r2SCAN+rVV10 predicts that tetragonal P42/nmc ZrO2 with Sr and Ta substituting 6.25% and 12.5% of the cations, respectively (zero external stress, random alloy modelled by one Zr26Ta4Sr2O64 SQS) (remark: the tetragonal cell is distorted, and is tetragonal only on average; the atoms moved further after the cell was relaxed, which leaves some stress) has an average Born effective charge of Ta of 6.30 e, an average Born effective charge of Zr of 5.41 e, an average Born effective charge of Sr of 2.59 e and an average Born effective charge of O of -2.67 e. r2SCAN+rVV10 gives polar orthorhombic (Pca21) Hf0.5Zr0.5O2 with Sr on 3.12% of the cation sites and Ta on 6.25% of the cation sites (stress-free, one quasi-random Zr15Hf14Ta2SrO64 cell) an average Born effective charge of Ta of 6.24 e, an average Born effective charge of Hf of 5.27 e, an average Born effective charge of Zr of 5.33 e, an average Born effective charge of Sr of 2.65 e and an average Born effective charge of O of -2.64 e. r2SCAN+rVV10 gives monoclinic (P21/c) ZrO2 with Mg on 6.25% of the cation sites and Ta on 12.5% of the cation sites (stress-free, one quasi-random Zr26Ta4Mg2O64 cell) an average Born effective charge of Ta of 6.19 e, an average Born effective charge of Zr of 5.30 e, an average Born effective charge of Mg of 2.42 e and an average Born effective charge of O of -2.62 e.